DFT results

formula; space group; system; functional; result
alpha-trisilicon tetranitride; #159; uniaxial [0001] strain of +1.6%; PBEsol; mean transverse strain ε_trans -0.368 %
ZrTi2PdSi4; #6; -; PBEsol; "ρ_calc 5.453 g/cm3; average nearest-neighbour interatomic distance 2.473 Å; lattice constant a 4.949 Å; unit-cell parameter b 3.669 Å; c-axis length 6.803 Å; conventional unit cell angle β 90.69 degrees"